Computed values

| Compound | System | Method | Remark | Energy of molecular adsorption, with negative values meaning bound [eV] |
|---|---|---|---|---|
| methylated amorphous SiO₂ with 2.8 Si-CH₃/nm² and 1.4 OH/nm² (model of SiOCH) | Si2Cl6 adsorbed, 1.45 nm² of surface per supercell | optB88-vdW//r2SCAN+rVV10 | not checked against measurements; one patch of a glass that a learned potential made; the slab may have a lower form | -0.74 |